DFT results

* BaCaSc4O8 (space group F-43m): r2SCAN hole conductivity effective mass (directional harmonic mean) 1.907 m_e
* gallium orthovanadate (space group Cmmm), same cell size and shape as GaTaO4: DD-RSH-CAM theoretical direct gap E_g,dir 2.237 eV
* HfPtGe (space group P63mc): PET-MAD-S 1.6 (machine-learned potential) frequency of the lowest Γ-point optical mode (negative values denote imaginary frequencies) 74.57 cm-1
* ordered Ga0.5In0.5P (space group P3m1): GW (G₀W₀@PBEsol) theoretical direct gap E_g,dir 1.425 eV [measured: Ga0.5In0.5P (alloy, F-43m): band gap = 1.85 eV (direct)]
* Ni2Cu3 (space group Immm): HSE06 theoretical band gap 0.00 eV
* TiPt2Al (space group P4/mmm): EAM (force field) (remark: doubtful: it relaxed to a cell whose proportions differ from the given one's by over 8%) C44 60.75 GPa, Poisson's ratio (Voigt–Reuss–Hill average) 0.381, longitudinal sound speed in the polycrystalline material 4.421 km s⁻¹, shear sound speed (polycrystalline) 1.937 km s⁻¹, Debye temperature (elastic) 260.8 K
* Au5Ag4Sb (space group P3m1), under 16 GPa pressure: SOGGA theoretical band gap 0.00 eV
* antiperovskite Co3CuN: PBEsol+DMFT largest long-lived d-shell local moment in the paramagnetic state 0.872 μB, largest instantaneous d-electron local moment 1.604 μB, quasiparticle mass enhancement 1/Z 2.910
* BaCaBiBr (space group R-3m), same cell size and shape as BaCaSbBr: DD-r2SCANH theoretical direct gap E_g,dir 3.062 eV
* VOF2 (space group Imm2), spins parallel: rev-vdW-DF2 net magnetic moment μ 0.25 μB/atom
* Cd4S3 (space group R-3m): PBEsol E_form -0.39 eV per atom
* W2AuAl (space group I4/mmm): r2SCAN atomic volume 15.8 Å³/atom